Calculated properties

According to transition-state theory on r2SCAN+rVV10, the reaction HfCp(NMe2)3 → Hf(C5H5)(NMe2)2* + NMe2* (HfCp(NMe2)3 = (cyclopentadienyl)tris(dimethylamido)hafnium) at a full inhibitor layer of hexanethiol (bound by HexSH → C6H13S* + ½ H2; 6.1 per nm²), less one molecule per cell, on clean W(110) surface (1.48 nm² supercell, gas pressure 10 Pa) (remark: not checked against measurements; from a constrained structure, not a true saddle; the inhibitors move aside, over an unknown barrier; the reference layer relaxed to a lower form; with estimated vibrations) has a log10 of the pre-exponential factor for the reaction from the adsorbed state in s⁻¹ at 250 °C of 8.2 and a log10(k/s⁻¹) from the adsorbed state at 250 °C of -75.6.

At the transition-state theory on r2SCAN+rVV10 level, the reaction [C2H3O2]* + Ru(dmpd)2 → dmpd* + [C2H3O2]Ru(dmpd) (Ru(dmpd)2 = bis(2,4-dimethylpentadienyl)ruthenium) at a full inhibitor layer of acetic acid (bound by AcOH + NH2* → C2H3O2* + NH3; 4.3 per nm²) on a-Si$_{3}$N$_{4}$ with 4.3 NH$_{2}$/nm² and 4.3 NH/nm² (1.16 nm² supercell, gas pressure 10 Pa) (remark: not checked against measurements; from a constrained structure, not a true saddle; its edge-sharing tetrahedra may be unusually reactive; one patch of a glass that a learned potential made; the slab has a lower form; with estimated vibrations) shows a log10 of the pre-exponential factor for the reaction from the adsorbed state in s⁻¹ at 250 °C of 12.9 and a log10(k/s⁻¹) from the adsorbed state at 250 °C of -40.9.

At the transition-state theory on r2SCAN+rVV10 level, the reaction HfCp(NMe2)3 → Hf(C5H5)(NMe2)2* + NMe2* (HfCp(NMe2)3 = (cyclopentadienyl)tris(dimethylamido)hafnium) at a full inhibitor layer of 3-hexyne (bound by hexyne → C6H9* + ½ H2; 3.2 per nm²), less one molecule per cell, on clean Ru(0001) surface (1.57 nm² supercell, gas pressure 10 Pa) (remark: not checked against measurements; with estimated vibrations) shows a log10 of the pre-exponential factor for the reaction from the adsorbed state in s⁻¹ at 250 °C of 8.4 and a log10(k/s⁻¹) from the adsorbed state at 250 °C of -15.0.

According to transition-state theory on r2SCAN+rVV10, the reaction [C5H9O2]* + HfCp(NMe2)3 → NMe2* + [C5H9O2]Hf(C5H5)(NMe2)2* (HfCp(NMe2)3 = (cyclopentadienyl)tris(dimethylamido)hafnium) at a full inhibitor layer of pivalic acid (bound by tBuCOOH + OH* → C5H9O2* + H2O; 3.3 per nm²) on amorphous HfO$_{2}$ with 6.7 OH/nm² (1.19 nm² supercell, gas pressure 10 Pa) (remark: not checked against measurements; from a constrained structure, not a true saddle; one patch of a glass that a learned potential made; with estimated vibrations) has a log10 of the pre-exponential factor for the reaction from the adsorbed state in s⁻¹ at 250 °C of 8.1 and a log10(k/s⁻¹) from the adsorbed state at 250 °C of -18.5.

According to transition-state theory on r2SCAN+rVV10, the reaction [C6H5N]H* + HfCl4 → [C6H5N]HfCl3* + HCl at a full inhibitor layer of aniline (bound by aniline → C6H6N* + ½ H2; 4.5 per nm²), less one molecule per cell, on bare TiN(100) (1.78 nm² cell, gas at 10 Pa) (remark: not checked against measurements; from a constrained structure, not a true saddle; the products lie above the transition state; with estimated vibrations) has a log10 of the pre-exponential factor for the reaction from the adsorbed state in s⁻¹ at 250 °C of 13.1 and a log10(k/s⁻¹) from the adsorbed state at 250 °C of 1.9.

At the transition-state theory on r2SCAN+rVV10 level, the reaction O-[C3H9Si]* + Hf(OiPr)4 → O-Hf(OiPr)3* + [C3H9Si]OiPr (Hf(OiPr)4 = tetraisopropoxohafnium) at a full inhibitor layer of (dimethylamino)trimethylsilane (bound by SiMe3(NMe2) + H* → SiC3H9* + C2H7N; 2.8 per nm²), less one molecule per cell, on amorphous SiO$_{2}$ with 4.1 OH/nm² (1.45 nm² supercell, gas pressure 10 Pa) (remark: not checked against measurements; crowded by its periodic images; from a constrained structure, not a true saddle; one patch of a glass that a learned potential made; the slab has a lower form; the top may be a constrained point on the way into the layer; with estimated vibrations) shows a log10 of the pre-exponential factor for the reaction from the adsorbed state in s⁻¹ at 250 °C of 10.8 and a log10(k/s⁻¹) from the adsorbed state at 250 °C of 5.9.

According to transition-state theory on r2SCAN+rVV10, the reaction [C5H13O2Si]* + HfCl4 → Cl* + [C5H13O2Si]HfCl3* at a full inhibitor layer of trimethoxy(propyl)silane (bound by Si(nPr)(OMe)3 + H* → SiC5H13O2* + CH4O; 2.3 per nm²) on hydroxylated m-ZrO$_{2}$(-111), bridging OH coverage 4.5 nm⁻² (1.33 nm² supercell, gas pressure 10 Pa) (remark: not checked against measurements; from a constrained structure, not a true saddle; the constraint may raise the top; with estimated vibrations) has a log10 of the pre-exponential factor for the reaction from the adsorbed state in s⁻¹ at 250 °C of 11.3 and a log10(k/s⁻¹) from the adsorbed state at 250 °C of 1.1.

At the transition-state theory on r2SCAN+rVV10 level, the reaction APTES → C9H22NO3Si* + H* (by N-H scission; APTES = (3-aminopropyl)triethoxysilane) on amorphous Al$_{2}$O$_{3}$ with 7.2 OH/nm² (1.11 nm² supercell, gas pressure 10 Pa) (remark: this method missed its lab check on sticking probabilities; crowded by its periodic images; one patch of a glass that a learned potential made; the slab has a lower form; with estimated vibrations) shows a log10 of the pre-exponential factor for the reaction from the adsorbed state in s⁻¹ at 250 °C of 11.9 and a log10(k/s⁻¹) from the adsorbed state at 250 °C of -2.6.

According to transition-state theory on r2SCAN+rVV10, the reaction Ru(EtCp)(NC4H4) → Ru(EtCp)* + NC4H4* (Ru(EtCp)(NC4H4) = (ethylcyclopentadienyl)(pyrrolyl)ruthenium) on clean Mo(110) surface (1.12 nm² supercell, gas pressure 10 Pa) (remark: this method missed its lab check on sticking probabilities; a higher saddle may lie on the way; the adsorbed molecule has a nearly broken bond) has a log10 of the pre-exponential factor for the reaction from the adsorbed state in s⁻¹ at 250 °C of 12.1 and a log10(k/s⁻¹) from the adsorbed state at 250 °C of 9.4.

At the transition-state theory on r2SCAN+rVV10 level, the reaction [C4H10N]* + HfCp(NMe2)3 → NMe2* + [C4H10N]Hf(C5H5)(NMe2)2 (HfCp(NMe2)3 = (cyclopentadienyl)tris(dimethylamido)hafnium) at a full inhibitor layer of butylamine (bound by BuNH2 → C4H10N* + ½ H2; 6.1 per nm²), less one molecule per cell, on clean Cu(111) surface (1.48 nm² supercell, gas pressure 10 Pa) (remark: not checked against measurements; a higher saddle may lie on the way; an inhibitor lifts off the surface, over an unknown barrier; from a constrained structure, not a true saddle; includes a rearrangement of the surface; the top may be a constrained point on the way into the layer; with estimated vibrations) shows a log10 of the pre-exponential factor for the reaction from the adsorbed state in s⁻¹ at 250 °C of 12.7 and a log10(k/s⁻¹) from the adsorbed state at 250 °C of -11.2.